Computed values

[PBEsol on HSE06 geometries] heterostructure of SiO2 on 4H-SiC with (11-20) substrate orientation, model's 5 C atoms bonded to three Si and one O in the 4H-SiC in a stack (remark: atoms' shifts narrowly missed their lab check; one small model of the interface): mean initial-state C 1s binding-energy shift (relative to the mean line inside the 4H-SiC) = 1.21 eV, lowest initial-state C 1s binding-energy shift (relative to the mean line inside the 4H-SiC) = 0.96 eV, highest initial-state C 1s binding-energy shift (relative to the mean line inside the 4H-SiC) = 1.48 eV